crystal & case & theory & remark & shortest bond length Rh-Rh [Å] & longest bond length Rh-Rh [Å] & bond length Rh-Nb (to the adsorbate) [Å] \\
\hline
clean Rh(111) & surface Rh atom (bonded to 9 Rh, and to Nb of the adsorbate; 0.1 Å below the adsorbate-free surface's top heavy atom) beside intact adsorbed NbCl5, at a coverage of 1.01/nm² & r2SCAN+rVV10 & at best metastable, as a reacted form is lower & 2.61 & 2.74 & 2.41 \\